Computed values

DyRbS2 (space group R-3m), Rb self-interstitial / DD-RSH-CAM (remark: 4f levels left out) / charge-state transition level (+1/0) referenced to the VBM 3.89 eV / charge-state transition level (+1/0) under the CBM 0.06 eV
ScSiSe3 (space group R-3), P substituting for Se / HSE06 / charge-state transition level (+1/0) referenced to the VBM 0.98 eV / charge-state transition level (+1/0) under the CBM 1.05 eV / charge-state transition level (0/-1) referenced to the VBM 1.05 eV / charge-state transition level (0/-1) under the CBM 0.98 eV
YCoO3 (yttrium cobaltite) (space group Pnma), H interstitial / HSE06 / charge-state transition level (+1/0) referenced to the VBM 2.41 eV / charge-state transition level (+1/0) under the CBM 0.76 eV
HfZrO4 (space group Pc), Sc on Hf's site next to Ti on Hf's site, an ordered alloy / HSE06 (remark: the host may rearrange around Sc_Hf–Ti_Hf(+1); the host may rearrange around Sc_Hf–Ti_Hf(+2)) / charge-state transition level (+2/+1) referenced to the VBM 0.43 eV / charge-state transition level (+2/+1) under the CBM 5.16 eV
Ba4TiN4 (space group P-1), N vacancy, site 2i at 0.08 0.64 0.14 / r2SCAN with HSE06 band edges (remark: further charges may be stable) / charge-state transition level (+2/+1) referenced to the VBM 0.70 eV / charge-state transition level (+2/+1) under the CBM 0.97 eV / charge-state transition level (+1/0) under the CBM 0.02 eV
SnTiBa2O6 (space group Fm-3m), Al substituting for Ti / r2SCAN with HSE06 band edges / charge-state transition level (0/-1) referenced to the VBM 0.85 eV / charge-state transition level (0/-1) under the CBM 3.63 eV
CaIn2O4 (calcium indate) (space group Fd-3m), Sn substituting for In / HSE06 / charge-state transition level (+1/0) referenced to the VBM 3.51 eV / charge-state transition level (+1/0) under the CBM 0.05 eV
GaPSeS3 (space group P1), Fe substituting for Ga / HSE06 / charge-state transition level (0/-1) referenced to the VBM 1.18 eV / charge-state transition level (0/-1) under the CBM 1.96 eV
scheelite lanthanum niobate, O self-interstitial / r2SCAN with HSE06 band edges / charge-state transition level (+2/+1) referenced to the VBM 0.73 eV / charge-state transition level (+2/+1) under the CBM 5.04 eV / charge-state transition level (+1/0) referenced to the VBM 1.13 eV / charge-state transition level (+1/0) under the CBM 4.65 eV / charge-state transition level (0/-2) referenced to the VBM 2.49 eV / charge-state transition level (0/-2) under the CBM 3.28 eV
ZnCdSe2 (space group Pmn21), vacancy on the Cd sublattice / HSE06 (remark: further charges may be stable) / charge-state transition level (+2/0) referenced to the VBM 0.39 eV / charge-state transition level (+2/0) under the CBM 1.46 eV / charge-state transition level (0/-1) referenced to the VBM 0.64 eV / charge-state transition level (0/-1) under the CBM 1.21 eV / charge-state transition level (-1/-2) referenced to the VBM 0.67 eV / charge-state transition level (-1/-2) under the CBM 1.18 eV
DyNa3Cl6 (space group P21/c), Ca substituting for Dy / r2SCAN+rVV10 with HSE06 band edges (remark: further charges may be stable; 4f levels left out) / charge-state transition level (0/-1) referenced to the VBM 1.89 eV / charge-state transition level (0/-1) under the CBM 4.88 eV
cubic indium phosphide (space group F-43m), pair made of Cd substituting for In and Mg substituting for In / HSE06 / charge-state transition level (-1/-2) referenced to the VBM 0.27 eV / charge-state transition level (-1/-2) under the CBM 1.08 eV
AlIn3As4 (space group P-43m), Mg substituting for Al / DD-RSH-CAM / charge-state transition level (0/-1) referenced to the VBM 0.04 eV / charge-state transition level (0/-1) under the CBM 1.10 eV
Bi4Au3Sm3 (space group I-43d), Zr substituting for Sm / r2SCAN+rVV10 with HSE06 band edges (remark: 4f levels left out) / charge-state transition level (+1/0) referenced to the VBM 0.77 eV / charge-state transition level (+1/0) under the CBM 0.00 eV
rooseveltite (bismuth arsenate), vacancy on the As sublattice / r2SCAN with HSE06 band edges / charge-state transition level (-1/-5) referenced to the VBM 2.34 eV / charge-state transition level (-1/-5) under the CBM 2.48 eV
ZnY2S4 (space group Pnma), Al substituting for Zn / r2SCAN with HSE06 band edges / charge-state transition level (+1/0) referenced to the VBM 3.22 eV / charge-state transition level (+1/0) under the CBM 0.16 eV
3R-tungsten disulfide (space group R3m), Nb substituting for W / HSE06 / charge-state transition level (0/-1) referenced to the VBM 0.09 eV / charge-state transition level (0/-1) under the CBM 1.51 eV
Cu2B2SeS3 (space group C2), vacancy on the Cu sublattice / DD-RSH-CAM / charge-state transition level (0/-1) referenced to the VBM 0.09 eV / charge-state transition level (0/-1) under the CBM 2.80 eV
C18H18Br2N2 (space group P21/c), vacancy on the C sublattice, 4e site (0.19, 0.09, 0.39) / r2SCAN+rVV10 with HSE06 band edges / charge-state transition level (0/-1) referenced to the VBM 2.99 eV / charge-state transition level (0/-1) under the CBM 1.16 eV / charge-state transition level (-1/-2) referenced to the VBM 3.76 eV / charge-state transition level (-1/-2) under the CBM 0.39 eV
SrZn2As2O8 (space group P21/c), vacancy on the Sr sublattice / r2SCAN with HSE06 band edges (remark: further charges may be stable) / charge-state transition level (+2/0) referenced to the VBM 0.72 eV / charge-state transition level (+2/0) under the CBM 4.36 eV / charge-state transition level (-1/-2) referenced to the VBM 2.19 eV / charge-state transition level (-1/-2) under the CBM 2.89 eV
Sn2Ag3Ge3P6 (space group I-43m), Si substituting for P / r2SCAN with HSE06 band edges / charge-state transition level (0/-1) referenced to the VBM 0.02 eV / charge-state transition level (0/-1) under the CBM 0.48 eV
Be3ZnRbF9 (space group P-6c2), vacancy on the F sublattice, at fractional coordinates (0.08, 0.42, 0.12), position 12l / r2SCAN with HSE06 band edges / charge-state transition level (+1/0) referenced to the VBM 6.32 eV / charge-state transition level (+1/0) under the CBM 2.49 eV / charge-state transition level (0/-1) referenced to the VBM 6.48 eV / charge-state transition level (0/-1) under the CBM 2.32 eV
zincite (zinc oxide), pair made of F substituting for O and N substituting for O / PBE0 / charge-state transition level (+1/0) referenced to the VBM 1.33 eV
Rb2PtCl6 (space group Fm-3m), Cl vacancy / r2SCAN+rVV10 with HSE06 band edges / charge-state transition level (+1/0) referenced to the VBM 1.09 eV / charge-state transition level (+1/0) under the CBM 2.06 eV / charge-state transition level (0/-1) referenced to the VBM 2.95 eV / charge-state transition level (0/-1) under the CBM 0.21 eV